(001)-oriented Zr5S2 surface in C2/c, 15.9 Å film | DFT-r2SCAN | work function 3.5 eV